First-principles data

[r²SCAN+SOC] tetragonal CuPdCs2Cl6 [I4/mmm], Cs_i^{×}, 30 atoms/cell: electronic density of states near the Fermi level (within about 0.4 eV) = 0.201 states/eV per atom
[DFT-HSE06] Ti7RhAl4C4 [C2/m], close pair: electronic density of states near the Fermi level (within about 0.4 eV) = 0.283 states/eV per atom
[DFT-r2SCAN] monoclinic Cu2Co3 [Cm], V_Co^{×} (site 6 of 6), 30 atoms/cell: electronic density of states near the Fermi level (within about 0.4 eV) = 0.728 states/eV per atom, spin polarisation of the electronic states near the Fermi level = -62.16 %, total magnetization of the cell = 31.9 μB, maximum local spin moment = 1.997 μB
[WC] orthorhombic Co2Rh3La2B4 [Fmmm], V_La^{×}, 33 atoms/cell: electronic density of states near the Fermi level (within about 0.4 eV) = 0.332 states/eV per atom
[rMS-RPBEl] WAlC2 [P3m1], B substituting for C (next to 1 Al and 3 W), 1 in 18: electronic density of states near the Fermi level (within about 0.4 eV) = 0.347 states/eV per atom
[DFT-HSE06] orthorhombic Bi3Ca5O [Fmmm], As_Bi (9-fold site), 1 out of 12: electronic density of states near the Fermi level (within about 0.4 eV) = 0.168 states/eV per atom
[OFR2] LaIrAl6 [P4/mmm], neutral Ir vacancy, 32-atom cell: electronic density of states near the Fermi level (within about 0.4 eV) = 0.322 states/eV per atom
[DFT-PBEsol] monoclinic VTi3Hf2N6 [Pm], Hf_Ti^{×} (site 2 of 3), 24 atoms/cell (remark: doubtful: it relaxed to a cell whose proportions differ from the given one's by over 8%): electronic density of states near the Fermi level (within about 0.4 eV) = 0.468 states/eV per atom, spin polarisation of the electronic states near the Fermi level = 12.80 %, total magnetization of the cell = 1.941 μB, maximum local spin moment = 0.794 μB
[DFT-PBEsol] LaIrZn [Pnma], neutral La-on-Ir antisite, 24-atom cell: electronic density of states near the Fermi level (within about 0.4 eV) = 0.595 states/eV per atom
[MS-PBEl] monoclinic Zn2Ag2Au3 [C2/m]: electronic density of states near the Fermi level (within about 0.4 eV) = 0.251 states/eV per atom
[WC] Nb [Im-3m], Ba substituting for Nb, 6.25% Ba: electronic density of states near the Fermi level (within about 0.4 eV) = 1.331 states/eV per atom
[HISS] tetragonal Au2Nb [I4/mmm], Au_Nb^{×}, 27 atoms/cell: electronic density of states near the Fermi level (within about 0.4 eV) = 0.502 states/eV per atom